hexagonal HfBe$_{2}$ (11$\bar{2}$0) (P6/mmm), 3.8 Å thick film by r2SCAN+SOC -> density of states within about 0.2 eV of the Fermi energy 0.988 states/eV per atom
tetragonal PtTi$_{2}$ScN (1 0 0) (I4/mcm), 5.7 Å thick film by optB88-vdW -> density of states within about 0.2 eV of the Fermi energy 0.839 states/eV per atom
monoclinic Au$_{2}$CuTe$_{4}$ (C2/m) by hybrid DFT (HSE06) -> density of states within about 0.2 eV of the Fermi energy 0.391 states/eV per atom
LaNiGe (P63/mmc), (11-20) surface, 6.2 Å film by DFT (r2SCAN) -> density of states within about 0.2 eV of the Fermi energy 1.110 states/eV per atom
WIr3, (100) film, about 9 Å thick ({0001} on the underlying hexagonal axes) by hybrid DFT (HSE06) -> density of states within about 0.2 eV of the Fermi energy 0.473 states/eV per atom
monoclinic Mo$_{3}$Ta$_{5}$ (0 1 0) (C2/m), 8.0 Å thick film by hybrid DFT (HSE06) -> density of states within about 0.2 eV of the Fermi energy 0.637 states/eV per atom
MgZrPtPd (F-43m), (110) surface, 11.4 Å film by DFT (PBEsol) (remark: doubtful) -> density of states within about 0.2 eV of the Fermi energy 0.634 states/eV per atom
ScCu2Al (Fm-3m) by hybrid DFT (HSE06) -> density of states within about 0.2 eV of the Fermi energy 0.264 states/eV per atom, Fermi velocity averaged over the Fermi surface 7.679 10⁵ m/s
Ti4CoPd (P4/mmm) by DFT (PBEsol) -> density of states within about 0.2 eV of the Fermi energy 0.770 states/eV per atom, DOS spin polarization near E$_{F}$ 2.14 %, Hill-averaged shear modulus G$_{H}$ 59.84 GPa, isotropic Young's modulus in the Voigt–Reuss–Hill (VRH) scheme 159.3 GPa, second-order elastic constant C$_{11}$ 238.7 GPa, second-order elastic constant C$_{12}$ 102.1 GPa
monoclinic Y$_{6}$C$_{2}$NTe$_{3}$ (0 1 0) (C2/m), 11.3 Å thick film by hybrid DFT (HSE06) -> density of states within about 0.2 eV of the Fermi energy 0.341 states/eV per atom
orthorhombic Ga$_{5}$Co$_{2}$La (1 0 0) (Immm), 7.9 Å thick film by DFT (LDA) -> density of states within about 0.2 eV of the Fermi energy 0.773 states/eV per atom
triclinic Cu$_{2}$Ag$_{7}$ (1 0 0) (P$\bar{1}$), 9.6 Å thick film by DFT (r2SCAN) (remark: doubtful: a label or description may not fit the structure that was computed) -> density of states within about 0.2 eV of the Fermi energy 0.313 states/eV per atom
tetragonal CoSmSb$_{2}$ (P4/nmm) by PBEsol+U -> density of states within about 0.2 eV of the Fermi energy 0.675 states/eV per atom, DOS spin polarization near E$_{F}$ 36.28 %, maximum spin magnetic moment on a single atom 5.627 Bohr magnetons
Ga$_{2}$Sc$_{3}$N$_{5}$, thin film exposing the (001) face, approximately 8 Å thick, {110} in cubic notation, with phosphorus replacing the outermost nitrogen by DFT (PBEsol) -> density of states within about 0.2 eV of the Fermi energy 0.210 states/eV per atom
Ti3V2C5, (010) film, about 8 Å thick, with Zr for the outermost Ti by DFT (r2SCAN) -> density of states within about 0.2 eV of the Fermi energy 0.248 states/eV per atom
tetragonal Zn$_{3}$CrZr$_{4}$ (1 1 0) (P4/mmm), 11.6 Å thick film by DFT (PBEsol) -> density of states within about 0.2 eV of the Fermi energy 0.899 states/eV per atom, DOS spin polarization near E$_{F}$ -10.81 %, maximum spin magnetic moment on a single atom 2.003 Bohr magnetons
monoclinic Al$_{3}$Ni$_{2}$Ru$_{3}$Ti$_{2}$ (1 1 0) (C2/m), 8.0 Å thick film by SCAN+rVV10 -> density of states within about 0.2 eV of the Fermi energy 0.509 states/eV per atom
Ta2WCu (P4/mmm) by OFR2 -> density of states within about 0.2 eV of the Fermi energy 0.877 states/eV per atom, Fermi velocity averaged over the Fermi surface 3.070 10⁵ m/s
tetragonal Pt$_{2}$HfScSr (1 0 0) (I$\bar{4}$m2), 4.5 Å thick film by DFT (r2SCAN) -> density of states within about 0.2 eV of the Fermi energy 1.005 states/eV per atom
CuAl5 (Pmmm), (110) surface, 11.2 Å film by rev-vdW-DF2 (remark: doubtful) -> density of states within about 0.2 eV of the Fermi energy 0.418 states/eV per atom
tetragonal Ag$_{8}$Sb (1 0 0) (I4/mmm), 13.0 Å thick film by DFT (PBEsol) -> density of states within about 0.2 eV of the Fermi energy 0.353 states/eV per atom
CmAs, thin film exposing the (001) face, ~12 Å thick, outermost Cm replaced by Er by DFT (PBEsol) -> density of states within about 0.2 eV of the Fermi energy 2.272 states/eV per atom, DOS spin polarization near E$_{F}$ -79.85 %, maximum spin magnetic moment on a single atom 6.628 Bohr magnetons
silver by TM -> density of states within about 0.2 eV of the Fermi energy 0.271 states/eV per atom, Fermi velocity averaged over the Fermi surface 13.90 10⁵ m/s
Al$_{2}$Ti$_{6}$C, thin film exposing the (111) face, with a thickness of about 14 Å, orientation given in the ordered crystal's own axes by SOGGA -> density of states within about 0.2 eV of the Fermi energy 1.264 states/eV per atom, DOS spin polarization near E$_{F}$ 18.68 %, maximum spin magnetic moment on a single atom 0.378 Bohr magnetons
Ni2Au3CuSn6 (P-31m), (11-20) surface, 10.7 Å film by DFT (r2SCAN) (remark: doubtful) -> density of states within about 0.2 eV of the Fermi energy 0.519 states/eV per atom
tetragonal Ni$_{2}$NdP$_{2}$ (I4/mmm) by hybrid DFT (HSE06) -> density of states within about 0.2 eV of the Fermi energy 0.227 states/eV per atom, DOS spin polarization near E$_{F}$ -3.58 %, maximum spin magnetic moment on a single atom 3.006 Bohr magnetons
Nb5Mn4Ru (P4/mmm), (110) surface, 6.5 Å film by DFT (r2SCAN) -> density of states within about 0.2 eV of the Fermi energy 0.755 states/eV per atom, DOS spin polarization near E$_{F}$ -17.31 %, maximum spin magnetic moment on a single atom 3.129 Bohr magnetons
orthorhombic AuPtCa$_{2}$ (0 1 0) (Amm2), 7.8 Å thick film by HSE12s -> density of states within about 0.2 eV of the Fermi energy 0.368 states/eV per atom
tetragonal ZnMn$_{2}$Zr$_{3}$ (P4/mmm) by MS1 -> density of states within about 0.2 eV of the Fermi energy 0.661 states/eV per atom
Ba3Ag2Sn2, (001) film, about 8 Å thick (on the ordered crystal's own axes), with In for the outermost Sn by rMS-RPBEl -> density of states within about 0.2 eV of the Fermi energy 1.177 states/eV per atom
PdNi2Sn4 (C2/m), (001) surface, 10.1 Å film by DFT (LDA) -> density of states within about 0.2 eV of the Fermi energy 0.596 states/eV per atom
monoclinic CoRh$_{2}$Ir$_{8}$ (1 0 0) (C2/m), 13.2 Å thick film by r2SCAN+rVV10 -> density of states within about 0.2 eV of the Fermi energy 1.114 states/eV per atom, DOS spin polarization near E$_{F}$ -11.34 %, maximum spin magnetic moment on a single atom 2.033 Bohr magnetons